Computed values

formula, space group, case, method, remark, surface energy per unit area [J m-2], measured
AgIn2NaTe4(100) slab, I-42m, d_slab = 16.0 Å, HISS, doubtful: it includes the strain energy of another functional's geometry, 0.54, -
AgFeZr4(101) slab, P4/mcc, d_slab = 8.4 Å, r²SCAN, -, 1.70, -
Co2InNb2(100) slab, P4/mbm, d_slab = 14.0 Å, MS0, doubtful: it includes the strain energy of another functional's geometry, 2.31, -
NiPd2(001) slab, I4/mmm, d_slab = 10.9 Å, r²SCAN, doubtful: it includes the strain energy of another functional's geometry, 1.59, -
Ag2F5Zn(110) slab, Cmcm, d_slab = 8.0 Å, GGA-PBEsol, -, 0.21, -
CN3Nb3Zr(11-20) slab, P3m1, d_slab = 4.6 Å, MS-B86bl, doubtful: it includes the strain energy of another functional's geometry, 2.58, -
FrRuF6, R-3m, "(11-20) surface, 4.1 Å film", GGA-PBEsol, -, 0.08, -
Sc5In2Al, I4/mmm, "(100) surface, 8.9 Å film", HSE06, doubtful: it includes the strain energy of another functional's geometry, 1.15, -
Cu6GeZn5(001) slab, P2/m, d_slab = 12.7 Å, vdW-DF3-opt1, doubtful: it includes the strain energy of another functional's geometry, 1.28, -
O2Ti(001) slab, Pnma, d_slab = 18.1 Å, GGA-PBEsol, -, 0.79, "O2Ti (rutile, P42/mnm): mean surface energy = 2.2 J/m² (anhydrous surface)"
BiC2GeHf4(11-20) slab, P-6m2, d_slab = 8.3 Å, r2SCAN+SOC, doubtful: it includes the strain energy of another functional's geometry, 1.80, -
IrPdSi2, P21/m, "(010) surface, 7.0 Å film", LDA, doubtful: it includes the strain energy of another functional's geometry, 2.15, -